Computed values

We ran r²SCAN+D3(BJ) on TaW<sub>3</sub>SSe<sub>7</sub> (#156) (-1.5% strain along the [11-20] axis, no transverse cell relaxation) and found that its average nearest-neighbour interatomic distance is 2.517 Å, its shortest Ta–neighbor distance in the first coordination shell is 2.556 Å and its maximum distance from Ta to its first-shell neighbors is 2.567 Å. When ordered CsHgBrI<sub>1.5</sub>Cl<sub>0.5</sub> (#6) (+1.6% strain along the [001] axis, no transverse cell relaxation) is calculated with r2SCAN, the average nearest-neighbour interatomic distance is 2.826 Å and the shortest I–neighbor distance in the first coordination shell is 2.745 Å. When Sr<sub>2</sub>SnH<sub>8</sub> (#12) (+2% equibiaxial strain in (001), other strain components zero) is calculated with HSE06, the average nearest-neighbour interatomic distance is 2.063 Å, the shortest H–neighbor distance in the first coordination shell is 1.782 Å and the maximum distance from H to its first-shell neighbors is 2.442 Å. When Ru<sub>13</sub>Sn<sub>3</sub> (#221) (in the Fe<sub>13</sub>Sn<sub>3</sub> lattice) is calculated with PBEsol, the average nearest-neighbour interatomic distance is 2.531 Å and the mean distance between the Ru site and its first-shell neighbors is 2.668 Å. We ran r2SCAN on LuYTl<sub>6</sub> (#123) (shear strain of +4.5% between the [100] and [001] directions) and found that its average nearest-neighbour interatomic distance is 3.248 Å, its shortest Lu–neighbor distance in the first coordination shell is 3.236 Å and its maximum distance from Lu to its first-shell neighbors is 3.391 Å. When NdIr2Cd (Pmma, orthorhombic) (on the lattice of NdCo2Cd) is calculated with PBEsol, the average nearest-neighbour interatomic distance is 2.614 Å and the mean distance between the Ir site and its first-shell neighbors is 2.719 Å. When TiAl2 (Pmmn) (+1.5% biaxial strain in the (001) plane, other dimensions held) is calculated with r2SCAN, the average nearest-neighbour interatomic distance is 2.806 Å, the shortest Ti–neighbor distance in the first coordination shell is 2.798 Å and the maximum distance from Ti to its first-shell neighbors is 3.130 Å. When Rh3Zn2As (P-3m1) (on the lattice of Rh3Zn2Sb) is calculated with r2SCAN, the average nearest-neighbour interatomic distance is 2.621 Å and the mean bond length between the As site and its 8 nearest neighbours is 2.640 Å. When MgAuSb (#216) (+2% equibiaxial strain in (001), other strain components zero) is calculated with r2SCAN, the average nearest-neighbour interatomic distance is 2.840 Å, the shortest Au–neighbor distance in the first coordination shell is 2.840 Å and the maximum distance from Au to its first-shell neighbors is 2.840 Å. When ScTaCoSi<sub>2</sub> (#12) (+2% equibiaxial strain in (010), other strain components zero) is calculated with r2SCAN, the average nearest-neighbour interatomic distance is 2.431 Å, the shortest Sc–neighbor distance in the first coordination shell is 2.663 Å and the maximum distance from Sc to its first-shell neighbors is 3.459 Å. When InAl4P4Sb (R3m) (+3% biaxial strain in the (0001) plane, other dimensions held) is calculated with HSE06, the average nearest-neighbour interatomic distance is 2.425 Å, the shortest Sb–neighbor distance in the first coordination shell is 2.607 Å and the maximum distance from Sb to its first-shell neighbors is 2.836 Å. When HfTiCoIn (#99) (+2% strain along the [110] axis, no transverse cell relaxation) is calculated with PBEsol, the average nearest-neighbour interatomic distance is 2.675 Å, the shortest Co–neighbor distance in the first coordination shell is 2.491 Å and the maximum distance from Co to its first-shell neighbors is 2.995 Å.